| Compound | Space group | Case | Functional | Remark | Result |
|---|---|---|---|---|---|
| Ge2H12B2N2 | P21/c | - | BEEF-vdW | doubtful | directional harmonic mean hole mass ⟨1/m_h*⟩⁻¹ 3.021 m_e |
| ordered Zr2ZnIn0.25Ga0.75 | Immm, no. 71 | -4.5% biaxial strain in the (010) plane | r2SCAN | - | electronic DOS in a window of about ±0.4 eV centered on the Fermi energy 0.671 states/eV per atom; strain energy E_s 31.20 meV/atom; half-trace of the in-plane stress tensor (compression negative) -6.080 GPa |